First-principles data

At the r2SCAN with HSE06 band edges level, La5Si3 on Si(001) (remark: this method failed its lab check) shows an electron barrier of 0.24 eV and a hole barrier of 0.88 eV.
According to r2SCAN with hybrid band edges, amorphous Ta0.8B0.2O2.3 on Si3Ge (remark: a learned potential made the glass; this method failed its lab check) has an electron barrier of 0.693 eV and a hole barrier of 4.24 eV.
At the hybrid DFT (HSE06) level, zirconium substitution for molybdenum at the MoSi<sub>2</sub>(001)/Si(110) interface (sheet concentration of 1.59×10¹⁴ atoms/cm²) (remark: an idealized interface; the same calculation in r2SCAN failed its lab check) shows an electron barrier of 0.67 eV and a hole barrier of 0.48 eV.
According to r2SCAN with HSE06 band edges, the Si (111)–C<sub>49</sub>-TiSi<sub>2</sub> interface, with Pt segregation (remark: this method failed its lab check) has an electron barrier of 0.67 eV and a hole barrier of 0.45 eV.
According to r2SCAN+rVV10 with HSE06 band edges, a CsCl-type HoHg (100)/rhombohedral BaTiF<sub>6</sub> (10-10) Schottky contact (remark: this method failed a lab check: a barrier's change between two metals on one substrate; 4f levels left out) has an electron barrier of 0.45 eV and a hole barrier of 6.19 eV.
At the r2SCAN+rVV10 with HSE06 band edges level, a cubic MgAg (110)/tetragonal BaTiO<sub>3</sub> (110) Schottky contact (remark: this method failed a lab check: a barrier's change between two metals on one substrate) shows an electron barrier of 0.04 eV and a hole barrier of 3.25 eV.
At the r2SCAN with HSE06 band edges level, the Si (100)–CoSi<sub>2</sub> interface, with As segregation (remark: this method failed its lab check) shows an electron barrier of 0.42 eV and a hole barrier of 0.70 eV.
At the r2SCAN with HSE06 band edges level, the Ga<sub>2</sub>AsSb (001)–Ru<sub>2</sub>B<sub>3</sub> interface (remark: this method failed its lab check) shows an electron barrier of 0.01 eV and a hole barrier of 0.40 eV.
According to r2SCAN+rVV10 with HSE06 band edges, Cmcm CrB(010) on P41212 TeO2(101) (remark: this method failed a lab check: a barrier's change between two metals on one substrate) has an electron barrier of 1.64 eV and a hole barrier of 2.49 eV.
According to r2SCAN+rVV10 with HSE06 band edges, monolayer GeS on Ga(010) (remark: the sheet didn't stay whole; this method failed a lab check: a barrier's change between two contacts, against spectra) has an electron barrier of 0.961 eV and a hole barrier of 1.438 eV.
According to r2SCAN with HSE06 band edges, the AlGaN<sub>2</sub> (000-1)–TiNi<sub>2</sub>Ga interface (remark: this method failed its lab check) has an electron barrier of 1.39 eV and a hole barrier of 2.79 eV.
According to r2SCAN+rVV10 with HSE06 band edges, a tetragonal Nb<sub>5</sub>Ge<sub>3</sub> (211)/fluorite CaF<sub>2</sub> (111) Schottky contact (remark: this method failed a lab check: a barrier's change between two metals on one substrate) has an electron barrier of 3.07 eV and a hole barrier of 6.42 eV.
At the r2SCAN with HSE06 band edges level, the InGaP<sub>2</sub> (110)–IrSi interface (remark: this method failed a lab check: a barrier's change between two contacts on one III–V crystal; this method failed a lab check: a barrier's change between two nitrides or other such compounds on Si or Ge) shows an electron barrier of 0.84 eV and a hole barrier of 0.89 eV.
At the r2SCAN with HSE06 band edges level, the AlGaAs<sub>2</sub> (110)–ScSi interface (remark: this method failed a lab check: a barrier's change between two contacts on one III–V crystal; this method failed a lab check: a barrier's change between two nitrides or other such compounds on Si or Ge) shows an electron barrier of 0.59 eV and a hole barrier of 1.15 eV.
According to r2SCAN with HSE06 band edges, the InAs (100)–IrGa interface (remark: this method failed its lab check) has an electron barrier of -0.51 eV and a hole barrier of 0.76 eV.
At the r2SCAN+rVV10 with HSE06 band edges level, a cubic RuAl (100)/tetragonal SrAu<sub>2</sub>O<sub>4</sub> (101) Schottky contact (remark: this method failed a lab check: a barrier's change between two metals on one substrate) shows an electron barrier of 1.45 eV and a hole barrier of 1.68 eV.
At the r2SCAN with HSE06 band edges level, NbGe2 on BAs(110) (remark: this method failed a lab check: a barrier's change between two contacts on one III–V crystal; this method failed a lab check: a barrier's change between two nitrides or other such compounds on Si or Ge) shows an electron barrier of 1.12 eV and a hole barrier of 0.65 eV.
According to r2SCAN with HSE06 band edges, NiSi2 on CdS(10-10) (remark: this method failed a lab check: a barrier's change between two contacts on one III–V crystal; this method failed a lab check: a barrier's change between two nitrides or other such compounds on Si or Ge) has an electron barrier of 0.42 eV and a hole barrier of 1.74 eV.
At the r2SCAN with hybrid band edges level, a GaN channel with an a-Lu<sub>0.6</sub>B<sub>0.4</sub>O<sub>1.5</sub> dielectric (remark: a learned potential made the glass; this method failed a lab check: barrier for electrons) shows an electron barrier of 2.671 eV.
According to r2SCAN with hybrid band edges, a GaN channel with an a-Ta<sub>0.6</sub>Nb<sub>0.4</sub>O<sub>1.52</sub>N<sub>0.65</sub> dielectric (remark: a learned potential made the glass; this method failed a lab check: barrier for electrons) has an electron barrier of 0.262 eV.
At the r2SCAN+rVV10 with HSE06 band edges level, a δ-NbN (100)/tetragonal Ga<sub>2</sub>AsP (100) [zincblende (110)] Schottky contact (remark: this method failed a lab check: a barrier's change between two metals on one substrate) shows an electron barrier of 1.33 eV and a hole barrier of 0.43 eV.
At the r2SCAN+rVV10 with HSE06 band edges level, a MAX-phase Ti<sub>2</sub>AlN (0001)/monoclinic GaTe (20-1) Schottky contact (remark: this method failed a lab check: a barrier's change between two metals on one substrate) shows an electron barrier of 1.14 eV and a hole barrier of 0.51 eV.
At the r2SCAN+rVV10 with HSE06 band edges level, a cubic ScPt<sub>3</sub> (100)/tetragonal La<sub>2</sub>O<sub>2</sub>Te (102) Schottky contact (remark: this method failed a lab check: a barrier's change between two metals on one substrate) shows an electron barrier of 1.82 eV and a hole barrier of 0.80 eV.
At the hybrid DFT (HSE06) level, NiGe(001)/Ge(001) interface with Bi substituted for Ge (sheet concentration of 1.03×10¹⁴ atoms/cm²) (remark: the Fermi level reaches a band edge; an idealized interface; the same calculation in r2SCAN failed its lab check) shows an electron barrier of 0.69 eV and a hole barrier of 0.05 eV.
At the r2SCAN+rVV10 with HSE06 band edges level, Bi (0001) on top of LiNbO<sub>3</sub> (11−20) (lithium niobate structure) shows an electron barrier of 1.13 eV.
According to r2SCAN+rVV10 with HSE06 band edges, Fm-3m NiSi2(110) on Cm InGa3N4(010) [wurtzite (11-20)] (remark: this method failed a lab check: a barrier's change between two metals on one substrate) has an electron barrier of -0.09 eV and a hole barrier of 2.27 eV.
According to r2SCAN with HSE06 band edges, the β-Ga<sub>2</sub>O<sub>3</sub> (010)–RuGa interface (remark: this method failed its lab check) has an electron barrier of 0.56 eV and a hole barrier of 3.63 eV.
At the r2SCAN+rVV10 with HSE06 band edges level, monolayer GaSe on Re(0001) (remark: this method failed a lab check: a barrier's change between two contacts, against spectra) shows an electron barrier of 0.719 eV and a hole barrier of 2.269 eV.
According to r2SCAN with HSE06 band edges, RuAl on SiGe(110) (remark: this method failed its lab check) has an electron barrier of 0.86 eV and a hole barrier of 0.18 eV.
According to r2SCAN with HSE06 band edges, the AlN (10-10)–Nb<sub>3</sub>Sn interface (remark: this method failed its lab check) has an electron barrier of 2.68 eV and a hole barrier of 2.93 eV.
At the r2SCAN with HSE06 band edges level, the GaN (10-10)–WIr<sub>3</sub> interface (remark: this method failed its lab check) shows an electron barrier of 1.26 eV and a hole barrier of 1.90 eV.
According to r2SCAN+rVV10 with HSE06 band edges, a pyrite-type PdAs<sub>2</sub> (111)/tetragonal AgYTe<sub>2</sub> (101) Schottky contact (remark: this method failed a lab check: a barrier's change between two metals on one substrate) has an electron barrier of 0.81 eV and a hole barrier of 0.63 eV.